compound, symmetry, case, theory, remark, result
Au2TaZr7C4As2, "Cm, No. 8", two solute atoms near each other, HISS, doubtful: it includes the strain energy of another functional's geometry, pair binding energy (negative = bound) -0.012 eV
wurtzite manganese monoselenide, -, "(10-10)-oriented surface, t_film = 10.8 Å", DFT (r2SCAN), not the ground state, electron affinity χ 4.08 eV
AlZnPS, "R3m, No. 160", "(11-20)-oriented surface, t_film = 13.4 Å", mTASK, -, ionization potential (IP) 6.12 eV
Cd5MgS6, "P3m1, No. 156", "selenium-for-sulfur substitution (site 2 of 6), site fraction 1/18", DFT (r2SCAN), -, lattice parameter a 4.150 Å; lattice constant c 20.22 Å; average distance from the dopant site to its 4 nearest neighbors 2.633 Å; change in average atomic volume 0.734 %